Calculated properties

1. tetragonal Al3Nb (I4/mmm), substitutional Ru on the Al site (Ru_Al), the 2b Al site, D022 structure: LAK + defect scattering theory (remark: not checked against measurements; only the initial slope, as a whole at.% may add far less) residual resistivity in the dilute limit (averaged over directions) 221 μΩ cm per at.%
2. clean Mo(110) surface, C atom (in C2H5; bonded to 2 H and C, and to 3 Mo of the surface) of reacted GaEt3 (split into C4H10Ga (on Mo) and C2H5 (on Mo)), coverage 0.89 per nm²: RPBE ΔSCF on r²SCAN+rVV10 geometries (remark: not checked against measurements; other products may be lower) core-level C 1s binding-energy shift (relative to C bonded to 2 H, C and Ga in gaseous GaEt3, after adding the adsorbate-free surface's work function) -0.36 eV
3. hydroxylated low-cristobalite SiO2(101) with 4.9 non-geminal silanols per nm², etch step (*O)2(*S)SiF + HCl(g) → (*O)(*S)SiClF + *OH (HCl breaking the Si-O back bond; S in place of one of the site's O neighbours), 1.63 nm² cell: r²SCAN+rVV10 zero-point correction to the activation barrier (from the adsorbed state) 0.06 eV, zero-point correction to the transition-state energy (relative to the separated reactants) 0.12 eV, zero-point correction to the adsorption energy before reaction 0.06 eV, zero-point correction to the reaction energy (from the separated reactants to the product) 0.12 eV
4. hexagonal OZn (P6_3mc), Mn solute atom at an Zn lattice site near the I2 SF on (0001), charge 0: r2SCAN (remark: not checked against measurements) segregation energy (on the site nearest the fault plane, negative if bound) -0.024 eV, change in the fault energy per 1% of sites (estimated for a dilute random solution) -0.3 mJ/m²
5. 4H polytype of SiC (P6₃mc) in which gallium occupies 1.56% of the silicon sites (7.6×10²⁰ dopants per cm³), periodic array of neutral dopants, site beside 4 C (hexagonal), at the undoped r2SCAN lattice, site symmetry 3m, no spin-orbit coupling: HSE06 on r²SCAN geometries (remark: not checked against measurements; another form is close in energy, and other methods may prefer it) shift on doping of the lowest level into which the valence band edge splits -0.315 eV, spectral weight of the lowest level into which the valence band edge splits 15 %, shift on doping of the second-lowest level into which the valence band edge splits 0.143 eV, spectral weight of the second-lowest level into which the valence band edge splits 84 %
6. mono-F-terminated Si(100)-(2×1) (one F bonded to each dimer atom), etch step (*Si)SiF3 + *Ge-F → *Si + *Ge + SiF4(g) (SiF4 leaving, with a neighbour's F; once the site has reacted with 2 F2; Ge in place of one of the site's Si neighbours), 1.18 nm² cell: rev-vdW-DF2//r²SCAN+rVV10 (remark: not checked against measurements) reaction energy (to the adsorbed products, before desorption) -0.51 eV
7. amorphous InGaZnO4 with a low mass density of 4.75 g cm⁻³, O atom (bonded to 2 In and 1 Ga; 3.46 Å from the defect) at interstitial H (charge +1; as a hydroxyl; nearest metals In at 2.6 Å, In at 2.6 Å, In at 3.0 Å, Ga at 3.0 Å and Zn at 3.3 Å): LAK on r²SCAN geometries (remark: such values missed their lab check; a learned potential made the glass) quadrupole coupling C_Q of ¹⁷O 5.34 MHz
8. gas-phase dissociative ionization e⁻ + SiHMe(OEt) → SiHMe + OEt⁺ (rearranged) + 2 e⁻: CCSD(T)//ωB97X-D3(BJ) (remark: not checked against measurements) thermochemical threshold energy at 0 K 10.09 eV
9. cleavage of the SeO2–F bond in gas-phase SeO2F: r²SCAN-D4//ωB97X-D3(BJ) (remark: not checked against measurements) bond dissociation energy at 0 K 2.07 eV
10. bare (0001)-oriented β-Si3N4 surface, surface N atom (bonded to 2 Si, and to Hf of the adsorbate; 0.3 Å below the adsorbate-free surface's top heavy atom) beside the adsorbed product of the step Hf(NEtMe)4 → Hf(NEtMe)3* + NEtMe*, coverage 0.67 per nm²: r²SCAN on r²SCAN+rVV10 geometries (remark: the surface is metastable, as it has a lower form; the product may have lower forms) Bader charge of N (ground state) -2.03 e, Bader charge of N (with the core hole, counting its charge) -1.58 e
11. Ir(211): cyclo[CCH2CH2CCHCH2CH2CH]* → cyclo[CCCH2CH2CCHCH2CH2]* + H*: RPBE//rev-vdW-DF2 activation barrier from the adsorbed reactant 0.04 eV
12. Σ3 (112)[1-10] symmetric tilt grain boundary in fcc Al: LAK + Landauer transport (remark: the same calculation in r2SCAN missed its lab check) specific resistance 0.353 fΩ m², mean electron reflection probability 32.9 %, Landauer conductance per area 0.9324 ×10¹⁵ S/m²
13. elementary step Ni(CO)* + * → Ni* + CO* on Ni(111): r²SCAN+rVV10//rev-vdW-DF2 (remark: this method puts whole depositions too far uphill) reaction energy (each species adsorbed separately) 0.11 eV
14. D024 HfPd3 (P6_3/mmc), r2SCAN structure: r²SCAN+SOC product ρλ of resistivity and mean free path (constant mean free path, along a) 47.5 ×10⁻¹⁶ Ω m², product ρλ of resistivity and mean free path (constant mean free path, along c) 28.5 ×10⁻¹⁶ Ω m², product ρλ of resistivity and mean free path (constant mean free path, from the conductivity's mean over directions) 38.9 ×10⁻¹⁶ Ω m²
15. Ni2Zn3Ge (Fd-3m), r2SCAN structure: HSE06 ballistic conductance per area (across the (001) plane) 0.558 ×10¹⁵ S/m², ballistic conductance per area (across the (110) plane) 0.567 ×10¹⁵ S/m², ballistic conductance per area (across the (111) plane) 0.564 ×10¹⁵ S/m²
16. interstitial O at the asymmetric 86° grain boundary (8 -9 1 5)/(4 -3 -1 -15) in hcp Ru, site ranked 136 of 143 from the most stable by a learned potential, 0.97 solute atoms per nm²: PBEsol (remark: not checked against measurements) segregation energy from its most stable site in bulk Ru (negative if bound) -0.10 eV